First-principles data

| formula | system | method | remark | result |
|---|---|---|---|---|
| free-standing HfO₂ slab (parent phase: polar orthorhombic Pca21, orientation: (101), cation layers: 8) | [001] polar axis, chlorine replacing oxygen 2 for 1, 1 O replaced per 36 Å² on each face, face polarity from the unrelaxed cut | r2SCAN+rVV10 | not checked against measurements; the film left that phase as it relaxed, and what it became depends on the search | mean cation Bader charge in cation layer 7 (counted from the polarization's positive face) 2.64 e; mean cation Bader charge in cation layer 8 (counted from the polarization's positive face) 2.59 e |
| free-standing Hf₀.₅Zr₀.₅O₂ slab (parent phase: polar orthorhombic Pca21, orientation: (001), cation layers: 8) | c-axis bulk polarization, alternating hafnium and zirconium planes, uncovered surfaces, face polarity assigned as cut | r2SCAN+rVV10 | not checked against measurements; the film left that phase as it relaxed, and what it became depends on the search | mean cation Bader charge in cation layer 7 (counted from the polarization's positive face) 2.65 e; mean cation Bader charge in cation layer 8 (counted from the polarization's positive face) 2.59 e |
| a free-standing (011) film of 7 cation layers cut from polar orthorhombic (Pca21) ZrO2 | polar axis c, bare | r2SCAN+rVV10 | not checked against measurements; it may have no barrier to the lower form; only metastable | mean cation Bader charge in cation layer 7 (counted from the polarization's positive face) 2.62 e |